DFT results

Within PBEsol, SnSi₃C₄ (P4̄3m) is found to have a volume of 11.8 Å³/atom.
Mg₂Mn₃AlTe₈ (R3̄m) was studied in revPBE, where its density of states within about 0.4 eV of the Fermi level equals 0.411 states/eV per atom, its spin polarisation near the Fermi level equals 41.61 % and its largest spin moment on one atom equals 3.624 μB.